First-principles data

At the a collision-limit estimate on PBE0-D3(BJ) level, the gas-phase reaction Bi(NiPr2)3 → Bi(NiPr2)2 + NiPr2 (remark: not checked against measurements) shows a log10 of an upper bound on the high-pressure rate constant in s⁻¹ (200 °C) of 5.4, a log10 of an upper bound on the high-pressure rate constant in s⁻¹ (300 °C) of 8.2 and a log10 of an upper bound on the high-pressure rate constant in s⁻¹ (400 °C) of 10.2.

At the a collision-limit estimate on ωB97M-V//PBE0-D3(BJ) level, the gas-phase reaction Ba(iPr-amd)2 → Ba(iPr-amd) + iPr-amd (iPr-amd: N,N'-diisopropylacetamidinato) (remark: not checked against measurements) shows a log10 of an upper bound on the high-pressure rate constant in s⁻¹ (200 °C) of -22.3, a log10 of an upper bound on the high-pressure rate constant in s⁻¹ (300 °C) of -14.5 and a log10 of an upper bound on the high-pressure rate constant in s⁻¹ (400 °C) of -9.1.

At the a collision-limit estimate on PBE0-D3(BJ) level, the gas-phase reaction Pt(Me-amd)2 → Pt(Me-amd) + Me-amd (Me-amd: N,N'-dimethylacetamidinato) (remark: not checked against measurements) shows a log10 of an upper bound on the high-pressure rate constant in s⁻¹ (200 °C) of -28.6, a log10 of an upper bound on the high-pressure rate constant in s⁻¹ (300 °C) of -19.8 and a log10 of an upper bound on the high-pressure rate constant in s⁻¹ (400 °C) of -13.6.

At the a collision-limit estimate on ωB97M-V//PBE0-D3(BJ) level, the gas-phase reaction TiPh(OMe)3 → Ti(OMe)3 + Ph (remark: not checked against measurements) shows a log10 of an upper bound on the high-pressure rate constant in s⁻¹ (200 °C) of -9.4, a log10 of an upper bound on the high-pressure rate constant in s⁻¹ (300 °C) of -4.2 and a log10 of an upper bound on the high-pressure rate constant in s⁻¹ (400 °C) of -0.5.

According to a collision-limit estimate on CCSD(T)//PBE0-D3(BJ), the gas-phase reaction RhCp(CO)(PF3) → RhCp(PF3) + CO (remark: not checked against measurements; a ground state's spin is unsure) has a log10 of an upper bound on the high-pressure rate constant in s⁻¹ (200 °C) of -7.9, a log10 of an upper bound on the high-pressure rate constant in s⁻¹ (300 °C) of -3.4 and a log10 of an upper bound on the high-pressure rate constant in s⁻¹ (400 °C) of -0.2.

At the a collision-limit estimate on ωB97M-V//PBE0-D3(BJ) level, the gas-phase reaction SeH(vinyl) → SeH + vinyl (remark: not checked against measurements) shows a log10 of an upper bound on the high-pressure rate constant in s⁻¹ (200 °C) of -15.4, a log10 of an upper bound on the high-pressure rate constant in s⁻¹ (300 °C) of -9.6 and a log10 of an upper bound on the high-pressure rate constant in s⁻¹ (400 °C) of -5.5.

At the a collision-limit estimate on CCSD(T)//PBE0-D3(BJ) level, the gas-phase reaction Mo(CO)5(PH3) → Mo(CO)4(PH3) + CO (remark: not checked against measurements) shows a log10 of an upper bound on the high-pressure rate constant in s⁻¹ (200 °C) of -0.5, a log10 of an upper bound on the high-pressure rate constant in s⁻¹ (300 °C) of 2.6 and a log10 of an upper bound on the high-pressure rate constant in s⁻¹ (400 °C) of 4.8.

At the a collision-limit estimate on r2SCAN-D4//PBE0-D3(BJ) level, the gas-phase reaction [GeI2]2 → 2 GeI2 (remark: not checked against measurements) shows a log10 of an upper bound on the high-pressure rate constant in s⁻¹ (200 °C) of 9.1, a log10 of an upper bound on the high-pressure rate constant in s⁻¹ (300 °C) of 10.8 and a log10 of an upper bound on the high-pressure rate constant in s⁻¹ (400 °C) of 12.1.

At the a collision-limit estimate on CCSD(T)//PBE0-D3(BJ) level, the gas-phase reaction GaMeCl2 → GaMeCl + Cl (remark: not checked against measurements) shows a log10 of an upper bound on the high-pressure rate constant in s⁻¹ (200 °C) of -30.2, a log10 of an upper bound on the high-pressure rate constant in s⁻¹ (300 °C) of -22.0 and a log10 of an upper bound on the high-pressure rate constant in s⁻¹ (400 °C) of -16.2.

At the a collision-limit estimate on ωB97M-V//PBE0-D3(BJ) level, the gas-phase reaction Co(MeCp)(CO)2 → Co(CO)2 + MeCp (remark: not checked against measurements; unsure, as CCSD(T) disagrees) shows a log10 of an upper bound on the high-pressure rate constant in s⁻¹ (200 °C) of -15.3, a log10 of an upper bound on the high-pressure rate constant in s⁻¹ (300 °C) of -9.2 and a log10 of an upper bound on the high-pressure rate constant in s⁻¹ (400 °C) of -4.9.

According to a collision-limit estimate on ωB97M(2)//PBE0-D3(BJ), the gas-phase reaction Hf(SH)4 → Hf(SH)3 + SH (remark: not checked against measurements) has a log10 of an upper bound on the high-pressure rate constant in s⁻¹ (200 °C) of -25.6, a log10 of an upper bound on the high-pressure rate constant in s⁻¹ (300 °C) of -17.9 and a log10 of an upper bound on the high-pressure rate constant in s⁻¹ (400 °C) of -12.5.

At the a collision-limit estimate on ωB97M-V//PBE0-D3(BJ) level, the gas-phase reaction IrCp(vtms)(CO) → IrCp(vtms) + CO (vtms: vinyltrimethylsilane) (remark: not checked against measurements) shows a log10 of an upper bound on the high-pressure rate constant in s⁻¹ (200 °C) of -4.5, a log10 of an upper bound on the high-pressure rate constant in s⁻¹ (300 °C) of -0.6 and a log10 of an upper bound on the high-pressure rate constant in s⁻¹ (400 °C) of 2.1.

According to a collision-limit estimate on ωB97M-V//PBE0-D3(BJ), the gas-phase reaction P(SiMe3)3 → P(SiMe3)2 + SiMe3 (remark: not checked against measurements) has a log10 of an upper bound on the high-pressure rate constant in s⁻¹ (200 °C) of -16.7, a log10 of an upper bound on the high-pressure rate constant in s⁻¹ (300 °C) of -10.2 and a log10 of an upper bound on the high-pressure rate constant in s⁻¹ (400 °C) of -5.6.

At the a collision-limit estimate on ωB97M(2)//PBE0-D3(BJ) level, the gas-phase reaction GaH2Et → GaH2 + Et (remark: not checked against measurements) shows a log10 of an upper bound on the high-pressure rate constant in s⁻¹ (200 °C) of -14.6, a log10 of an upper bound on the high-pressure rate constant in s⁻¹ (300 °C) of -8.8 and a log10 of an upper bound on the high-pressure rate constant in s⁻¹ (400 °C) of -4.7.

According to a collision-limit estimate on r2SCAN-D4//PBE0-D3(BJ), the gas-phase reaction [Mg(OiPr)2]2 → 2 Mg(OiPr)2 (remark: not checked against measurements) has a log10 of an upper bound on the high-pressure rate constant in s⁻¹ (200 °C) of -11.7, a log10 of an upper bound on the high-pressure rate constant in s⁻¹ (300 °C) of -6.0 and a log10 of an upper bound on the high-pressure rate constant in s⁻¹ (400 °C) of -2.0.

At the a collision-limit estimate on r2SCAN-D4//PBE0-D3(BJ) level, the gas-phase reaction SeH → Se + H (remark: not checked against measurements) shows a log10 of an upper bound on the high-pressure rate constant in s⁻¹ (200 °C) of -19.9, a log10 of an upper bound on the high-pressure rate constant in s⁻¹ (300 °C) of -13.8 and a log10 of an upper bound on the high-pressure rate constant in s⁻¹ (400 °C) of -9.4.